Cu<sub>2</sub>NiBa in R-3m, Fe on the Cu site (Fe<sub>Cu</sub>), sublattice concentration 1/16 by DFT (PBEsol) -> substitution energy E<sub>sub</sub> 0.69 eV
AlCo<sub>2</sub>Si<sub>2</sub> in P-3m1, Tl on the Al site (Tl<sub>Al</sub>), sublattice concentration 1/6 by r2SCAN+SOC -> substitution energy E<sub>sub</sub> 3.57 eV
alpha′-Ag3In in Pm-3m, Ni substituting for Ag, 1 in 24 by DFT-LDA (remark: doubtful: it includes the strain energy of another functional's geometry) -> substitution energy E<sub>sub</sub> 0.55 eV
WTaN in P4/nmm, Nb on the Ta site (Nb<sub>Ta</sub>), sublattice concentration 1/8 by WC (remark: doubtful: it includes the strain energy of another functional's geometry) -> substitution energy E<sub>sub</sub> -0.09 eV
GaZnMg<sub>6</sub> in I4/mmm, Tl on the Ga site (Tl<sub>Ga</sub>), sublattice concentration 1/5 by optB88-vdW (remark: doubtful: it includes the strain energy of another functional's geometry) -> substitution energy E<sub>sub</sub> 0.43 eV
AlFe<sub>2</sub>Ge in Pm-3m, Pb on the Ge site (Pb<sub>Ge</sub>) (site 1 of 2), sublattice concentration 1/8 by DFT (PBEsol) -> substitution energy E<sub>sub</sub> 3.49 eV
GaBiO<sub>3</sub> in R-3, N on the O site (N<sub>O</sub>), sublattice concentration 1/24 by vdW-DF2 (remark: doubtful: it relaxed to a cell whose proportions differ from the given one's by over 8%) -> substitution energy E<sub>sub</sub> 4.79 eV
Ti2Ni-type RhHf<sub>2</sub>, Ta on the Hf site (Ta<sub>Hf</sub>) (6-fold site), sublattice concentration 1/16 by vdW-DF-cx (remark: doubtful: it includes the strain energy of another functional's geometry) -> substitution energy E<sub>sub</sub> 0.60 eV